Simulation summary

formula, symmetry, case, theory, remark, result
the reaction CH2CNC* → CH2C* + CN* on Rh(111), -, -, r2SCAN+rVV10//rev-vdW-DF2, the same calculation in rev-vdW-DF2 missed its lab check; the slab's lower magnetic state isn't used, energy barrier for the surface reaction from the adsorbed initial state 0.58 eV
Zr₅Sn₃Si, P6₃/mcm, at the r2SCAN equilibrium geometry, r2SCAN+SOC, -, areal ballistic conductance for transport normal to the (0001) plane 0.415 ×10¹⁵ S/m²; areal ballistic conductance for transport normal to the (101̄0) plane 0.232 ×10¹⁵ S/m²; areal ballistic conductance for transport normal to the (112̄0) plane 0.238 ×10¹⁵ S/m²; areal ballistic conductance for transport normal to the (101̄1) plane 0.374 ×10¹⁵ S/m²
"P42/nmc-phase HfO₂ whose cation sites are 12.5% Sc and whose O sites are 3.12% vacant, the vacancies compensating the dopant", -, "epitaxial constraint: polar phase (001), biaxial strain -2%, orientation of lowest energy for this phase, 1 SQS, Hf₂₈Sc₄O₆₂", r2SCAN+rVV10, "this method missed its lab check; the tetragonal cell is distorted, and is tetragonal only on average", "mean static relative permittivity at constant strain 32.6; through-thickness static dielectric constant κ at constant strain, for a film with its fourfold axis along the normal 19.8; minimum principal value of the static relative permittivity tensor at fixed strain 19.8; middle eigenvalue of the static dielectric tensor at fixed strain 35.3; maximum principal static dielectric constant, strain-clamped 42.6"
α-cristobalite SiO₂(101) surface with 4.9 NH₂/nm², -, "band of the symmetric N-H stretch of weakly hydrogen-bonded NH2 bonded to Si (the higher in wavenumber of 2 such; 2 modes per cell) at the reacting site before the step N-H* + Hf(NEtMe)4 → N-Hf(NEtMe)3* + HNEtMe, 1.6 nm² surface cell", r2SCAN+rVV10, such values missed their lab check in r2SCAN+rVV10; one of several forms of this termination, mean harmonic wavenumber weighted by IR intensity 3460 cm^-1; harmonic wavenumber ν̃ of the deuterated analogue (D instead of H) 2508 cm^-1